Simulation summary

Task: estimate the rev-vdW-DF2 result for a sheet of GeSb2Te4 [R3m] (2 layers).
Answer: avg. NN distance r<sub>NN</sub> 2.978 angstrom, thickness between the outermost atoms 25.09 angstrom and average spacing between adjacent layers 14.00 angstrom

Q: What does PBE+D3 give for CuSn<sub>4</sub>(110) surface [Ccce] (11.1 Å thick) (remark: doubtful: it includes the strain energy of another functional's geometry)?
A: The surface energy per unit area is 0.7 J m-2.

Task: estimate the GGA-PBEsol result for a sheet of GeSSe.
Answer: E<sub>vac</sub> − E<sub>F</sub> 5.8 eV

Task: estimate the GGA-PBE result for an ultrathin sheet of tungsten disulphide (WS<sub>2</sub>).
Answer: ionization potential (IP) 5.7 eV

Task: estimate the r2SCAN meta-GGA result for AlGaInN<sub>3</sub>(100) surface [P2<sub>1</sub>] (9.8 Å thick).
Answer: surface energy per unit area 2.0 J m-2

Q: What does SevenNet-l3i5 (machine-learned potential) give for an ultrathin sheet of boron nitride (BN) [P-6m2] (1-layer) (remark: doubtful: it includes the strain energy of another functional's geometry)?
A: The enthalpy of formation is -1.3 eV/atom.

Task: estimate the PBE+D3(BJ) result for Sn substituting for Al (site 4 of 4) in Al4TeSe2S [P3m1] (under +0.75% of biaxial strain in the (0001) plane (on the ordered crystal's own axes), 6.25% Sn) (remark: doubtful).
Answer: cell spin magnetic moment 0.110 μB and highest spin magnetic moment among all atomic sites 0.010 μB

Q: What does GGA-PBE give for the (11-20) surface plane of rosiaite (lead metaantimonate) (10.8 Å thick)?
A: The computed lowest direct band-gap energy E<sub>dir</sub> is 2.312 eV.